Calculated properties

At the HSE06 level, MgCd4Se2Te3 [R3m, rhombohedral] (at 4 GPa) (remark: without LO-TO splitting) shows a maximum zone-center phonon frequency (no LO-TO splitting) of 304 cm-1. According to PBEsol, CsRb3Sr2Ca2As4 [Fmm2, orthorhombic] (at 1 GPa) (remark: without LO-TO splitting) has a maximum zone-center phonon frequency (no LO-TO splitting) of 212 cm-1. According to r2SCAN, the beryllium cadmium zinc sulfide Be2CdZn2S5 [R3m, rhombohedral] (at 4 GPa) (remark: without LO-TO splitting) has a maximum zone-center phonon frequency (no LO-TO splitting) of 657 cm-1. At the PET-OMat-S+D3(BJ) (machine-learned potential) level, the zirconium vanadium iodide ZrVI6 [P-31m, trigonal] (at 4 GPa) (remark: not the ground state; without LO-TO splitting) shows a maximum zone-center phonon frequency (no LO-TO splitting) of 238 cm-1. According to HSE06+D3(BJ), the platinum nickel sulfide PtNiS4 [P2/m, monoclinic] (remark: without LO-TO splitting) has a maximum zone-center phonon frequency (no LO-TO splitting) of 390 cm-1. At the HSE06 level, the Mg-Cu-Al compound Mg4CuAl [I422, tetragonal] (remark: without LO-TO splitting) shows a maximum zone-center phonon frequency (no LO-TO splitting) of 312 cm-1. At the r2SCAN level, KBaSeBr [P4/mmm, tetragonal] (remark: without LO-TO splitting) shows a maximum zone-center phonon frequency (no LO-TO splitting) of 128 cm-1. According to PBEsol, cubic CsCdCl3 (+3% biaxial strain parallel to (001)) (remark: without LO-TO splitting) has a maximum zone-center phonon frequency (no LO-TO splitting) of 259 cm-1. According to LDA, the Ba-Cu-Al compound BaCu2Al [R-3m, rhombohedral] (remark: without LO-TO splitting) has a maximum zone-center phonon frequency (no LO-TO splitting) of 338 cm-1. According to HSE06, beta-Co2P2O7 (remark: without LO-TO splitting) has a maximum zone-center phonon frequency (no LO-TO splitting) of 1167 cm-1. According to PET-OMat-S (machine-learned potential), the yttrium zirconium nitride YZr2N3 [P-3m1, trigonal] (remark: without LO-TO splitting) has a maximum zone-center phonon frequency (no LO-TO splitting) of 475 cm-1. At the HSE06 level, the lead gallium niobium oxide Pb2GaNbO6 [I4/m, tetragonal] (remark: without LO-TO splitting) shows a maximum zone-center phonon frequency (no LO-TO splitting) of 826 cm-1.